bare (0001) face of ruthenium, inhibitor layer of HCOOH (bound by HCOOH → CHO2* + ½ H2), 1.57 nm² cell, 0.6 molecules per nm² | r2SCAN+rVV10 | fraction of the surface shadowed by the molecules' van der Waals spheres 0.09 | largest opening diameter 11.1 angstrom | average height of each molecule's highest atom above the surface 3.8 angstrom
amorphous HfO2 with 6.7 OH per nm², inhibitor layer of bis(dimethylamino)dimethylsilane (bound by SiMe2(NMe2)2 + H* → SiC4H12N* + C2H7N), 1.19 nm² cell, 0.8 molecules per nm² | r2SCAN+rVV10 (remark: one patch of a glass that a learned potential made; sensitive to the site) | fraction of the surface shadowed by the molecules' van der Waals spheres 0.31 | largest opening diameter 8.4 angstrom | average height of each molecule's highest atom above the surface 4.5 angstrom
bare Mo(110), inhibitor layer of hexafluoroacetylacetone (enol) (bound by Hhfac → C5HO2F6* + ½ H2), 1.54 nm² cell, 0.7 molecules per nm² | r2SCAN+rVV10 | fraction of the surface shadowed by the molecules' van der Waals spheres 0.28 | largest opening diameter 7.8 angstrom | average height of each molecule's highest atom above the surface 4.3 angstrom
amorphous SiO$_{2}$ with a methylated surface, used as a model of SiOCH, having 2.8 Si-CH$_{3}$ and 1.4 OH per square nanometer, full inhibitor layer of benzoic acid (bound by PhCOOH + OH* → C7H5O2* + H2O), 1.45 nm² cell, 0.7 molecules per nm² | r2SCAN+rVV10 (remark: another form might fill its gaps; one patch of a glass that a learned potential made; the slab may have a lower form; this layer may not form) | fraction of the surface shadowed by the molecules' van der Waals spheres 0.22 | largest opening diameter 10.1 angstrom | average height of each molecule's highest atom above the surface 4.0 angstrom
bare TiN(100), inhibitor layer of trimethylamine (bound by NMe3 → C3H8N* + ½ H2), 1.78 nm² cell, 0.6 molecules per nm² | r2SCAN+rVV10 (remark: its electronic state is in doubt; this layer may not form) | fraction of the surface shadowed by the molecules' van der Waals spheres 0.16 | largest opening diameter 12.4 angstrom | average height of each molecule's highest atom above the surface 3.9 angstrom
amorphous Al$_{2}$O$_{3}$ with 7.2 OH/nm², full inhibitor layer of pentanenitrile (bound by BuCN + H* → C5H10N*), 1.11 nm² cell, 4.5 molecules per nm² | r2SCAN+rVV10 (remark: one patch of a glass that a learned potential made; sensitive to the site; some protons have moved; the slab has a lower form; this layer may not form) | fraction of the surface shadowed by the molecules' van der Waals spheres 0.96 | largest opening diameter 1.0 angstrom | average height of each molecule's highest atom above the surface 5.7 angstrom